{"formula": "ZnSe/MgS0.9375Se0.0625 on ZnSe(001)", "xc": "HSE06 + SOC", "conduction band step from ZnSe to MgS0.9375Se0.0625 [eV]": 0.544, "valence band step from MgS0.9375Se0.0625 to ZnSe [eV]": 1.480, "calculated energy gap of ZnSe [eV]": 2.323, "calculated energy gap of MgS0.9375Se0.0625 [eV]": 4.347}
{"formula": "Ia-3 Mg3P2(110) on Ia-3d Y3Al5O12(110)", "xc": "r²SCAN+rVV10", "smallest cross-interface atomic separation [angstrom]": 1.93}
{"formula": "W(110) [Im-3m] on a ScAlN2(110) [Pmc2_1] [wurtzite (10-10)] substrate", "xc": "r²SCAN+rVV10 with HSE06 band edges", "remark": "this method failed a lab check: a barrier's change between two metals on one substrate", "φBn [eV]": 1.84, "φBp [eV]": 2.36}
{"formula": "P63/mcm Zr5Si3(10-10) on P-4m2 InGaP2(112) [zincblende (110)]", "xc": "r²SCAN+rVV10 with HSE06 band edges", "remark": "this method failed a lab check: a barrier's change between two metals on one substrate", "φBn [eV]": 0.77, "φBp [eV]": 1.01}